First-principles data

When As4S5 (P21) is calculated with TASK, the harmonic mean of the directional hole effective masses is 1.400 m0.
When Zr2PdAl3 (R-3m) is calculated with PBEsol, the DOS within ~0.2 eV of EF is 0.996 states/eV per atom.
We ran HSE06 on CoSc2 (I4/mcm, #140) and found that its calculated bandgap is 0.00 eV.
When SrCaAu2Zn (Imm2, #44) is calculated with r2SCAN, the enthalpy of formation is -0.66 eV per atom.